Simulation summary

r²SCAN+rVV10 predicts that Sn2Sr6NF (Fm-3m) has an E_f of -1.4 eV per atom.
r2SCAN meta-GGA predicts that CrNi2Ir (Imma) has an E_f of -0.1 eV per atom.
r²SCAN+rVV10 gives MoSbS4 (P3) an E_f of -0.6 eV per atom.
r²SCAN+rVV10 gives Cu2Se3 (P21/m) an E_f of -0.1 eV per atom.
r2SCAN meta-GGA predicts that HfSi6 (Pmma) has an E_f of 0.0 eV per atom.
r2SCAN meta-GGA predicts that BaGeO2 (P-1) has an E_f of -2.3 eV per atom.
r2SCAN meta-GGA gives CoNbP (Pnma) an E_f of -0.9 eV per atom.
r²SCAN+rVV10 predicts that Sc2SbTe3 (P4mm) has an E_f of -1.0 eV per atom.
r²SCAN+rVV10 predicts that KCaAsO4·8H2O (Amm2) has an E_f of -1.4 eV per atom.
r2SCAN meta-GGA gives Tm2S3 (C2/m) an E_f of -2.3 eV per atom.
HSE06 hybrid DFT gives Ni3BeO4 (R3m) an E_f of -1.7 eV per atom.
r2SCAN meta-GGA predicts that ScZnO2 (P-6m2) has an E_f of -2.6 eV per atom.
r2SCAN meta-GGA gives magnesium aluminium oxide (MgAl2O4) (I-4) an E_f of -3.1 eV per atom. When MgAl2O4 (spinel, Fd-3m) is measured, the formation enthalpy is -2299.9 kJ/mol.
HSE06 hybrid DFT predicts that V3SrNSe4 (Pmmn) has an E_f of -1.4 eV per atom.
r²SCAN+rVV10 predicts that CuTiO2(TeO3) (P212121) has an E_f of -1.9 eV per atom.
r²SCAN+rVV10 predicts that CoY2S5 (Pnnm) has an E_f of -1.6 eV per atom.
r²SCAN+rVV10 gives Nb2BiO7 (P21/c) an E_f of -2.4 eV per atom.
r²SCAN+rVV10 predicts that In8P6S3 (Imm2) has an E_f of -0.4 eV per atom.
r2SCAN meta-GGA gives TiSi3 (I4/mmm) an E_f of 0.0 eV per atom.
r2SCAN meta-GGA predicts that AgF2 (Cmce) has an E_f of -1.3 eV per atom. In experiments on AgF2 (α, Pbca), the formation enthalpy is -365 kJ/mol.
r2SCAN meta-GGA predicts that La3GaO6 (Cmc21) (no spin) has an E_f of -3.3 eV per atom.
r2SCAN meta-GGA gives Cs4CNBr3 (R3m) an E_f of -1.5 eV per atom.
r²SCAN+U predicts that Ti2Pd3Mg2O12 (P-1) has an E_f of -1.9 eV per atom.
r²SCAN+rVV10 predicts that TiMgTe (P4/nmm) has an E_f of -0.6 eV per atom.
r²SCAN+rVV10 predicts that WTiO5 (P42/mnm) has an E_f of -2.7 eV per atom.
r2SCAN meta-GGA predicts that Y2RuO6 (Pbca) has an E_f of -2.6 eV per atom.
r²SCAN+rVV10 gives Bi3InMnSc (P3m1) an E_f of -0.3 eV per atom.
r2SCAN meta-GGA predicts that BeSrRb2H6 (Cmc21) has an E_f of -0.4 eV per atom.
DFT (PBEsol) gives antiperovskite GaMn3C (Pm-3m) an E_f of -0.1 eV per atom.
r2SCAN meta-GGA predicts that ZrCuBa2N3 (Cmme) has an E_f of -1.0 eV per atom.
r2SCAN meta-GGA gives CuSrAsF7 (P21/c) an E_f of -2.7 eV per atom.
HSE06 hybrid DFT gives Li5SiP3 (P21/c) an E_f of -0.7 eV per atom.